Simulation summary

formula; space group; case; functional; result
TiPdNiGa; F4̄3m; -; DFT (r2SCAN); lowest zone-centre optic mode frequency (negative when imaginary) 87.45 cm-1
BaAgBi; P6̄m2; at the lattice parameters of BaAgSb; DFT (LDA); "electronic density of states near the Fermi level (within about 0.2 eV) 0.309 states/eV per atom; average electron speed at the Fermi level 2.462 10⁵ m/s"